First-principles data

K2EuGeSe5 (P21/c) by r²SCAN+rVV10 → barycentre of the filled part of the Ge 4s band referenced to the valence band edge E_v -10.92 eV, electron occupation of the 4p subshell per germanium atom 2.3, electron occupation of the 4p subshell per selenium atom 4.6, barycentre of the filled part of the Se 4p band referenced to the valence band edge E_v -3.64 eV
SrV10O15 (Cmce) by HSE → maximum absolute site-projected moment within V spheres 1.77 Bohr magnetons
Cs2KVF6 (R-3m) by r²SCAN+U shifted to the HSE06 gap → n(0) 1.51, optical dielectric constant 2.27, real part of the complex refractive index at 589 nm 1.51, Abbe number (ν_d) 82, absorption threshold for vertical transitions at α = 1 μm⁻¹ 7.32 eV, computed absorption onset relative to the band gap 3.65 eV
Na2FeU2(C2O4)6·4H2O (P-1) by r²SCAN+U → average Bader charge of Na 0.91 e, average Bader charge of Fe 1.58 e, average Bader charge of U 2.81 e, average Bader charge of H 0.64 e, average Bader charge of C 1.75 e, average Bader charge of O -1.26 e
Ag3Ga2Al6 (R-3m) by r²SCAN → electric field gradient V_zz at Ga -4.96 ×10²¹ V/m², quadrupole asymmetry parameter for gallium 0.00, size of the Ga NMR quadrupolar coupling C_Q 20.5 MHz, highest Ga NQR frequency 10.3 MHz
Sc3Mg2Pd3 (P6_3/mcm) by r²SCAN → product of resistivity and electron mean free path along the least favourable axis 18.5 ×10⁻¹⁶ Ω m²
Ba3(BO3)As (P6_3/mmc) by r²SCAN → electric field gradient V_zz at B 2.68 ×10²¹ V/m², quadrupole asymmetry parameter for boron 0.00, size of the B NMR quadrupolar coupling C_Q 2.63 MHz, highest B NQR frequency 1.32 MHz, electric field gradient V_zz at As -1.81 ×10²¹ V/m², quadrupole asymmetry parameter for arsenic 0.00
Ca3Au2Zn9 (Immm) by r²SCAN → small-sphere absorption in water over the 400–700 nm range 18 μm²/μm³, small-sphere absorption in water over the 700–1350 nm range 3.4 μm²/μm³
CsIrHBr6 (P1) by r²SCAN+rVV10 → m_e* 7.30 m_0
Y5PS5 (C2/m) by r²SCAN → shear modulus μ 50.7 GPa, Young's modulus of elasticity 125 GPa, Poisson's ratio ν 0.24, crystallographic density D_x 4.11 g/cm^3, bulk modulus B 79.1 GPa, universal elastic anisotropy index 0.78
InGaS3 (P6_1) by r²SCAN → basal-plane hole effective mass 5.5 m_0, hole eff. mass (c direction) 2.1 m_0
Ba3GaS4Cl (Pnma) by r²SCAN+rVV10 → shear modulus μ 22.2 GPa, Young's modulus of elasticity 57.3 GPa, Poisson's ratio ν 0.29, crystallographic density D_x 4.34 g/cm^3, bulk modulus B 45.1 GPa, universal elastic anisotropy index 0.17
C26H29HgNO3 (P1) by r²SCAN+rVV10 → C45 1.9 GPa, C46 0.5 GPa, C56 -0.4 GPa
AgAuIn2 (Amm2) by r²SCAN → volume per atom 21.1 Å³ per atom
Ti2VO3(PO4) (P1) by r²SCAN+U → K/G 2.49, longitudinal wave velocity 7.51 km s⁻¹, shear-wave speed c_s 3.84 km s⁻¹, average sound speed v_avg 4.30 km s⁻¹, Debye characteristic temperature 561 K, glass limit of κ_lat 1.6 W m⁻¹ K⁻¹
Sc2NiRh (P4/mmm) by r²SCAN → Im ε_inter at ħω = 0.5 eV 63, Im ε_inter at ħω = 0.75 eV 55, Im ε_inter at ħω = 1 eV 29, Im ε_inter at ħω = 1.25 eV 16, Im ε_inter at ħω = 1.5 eV 11, Im ε_inter at ħω = 2 eV 7.5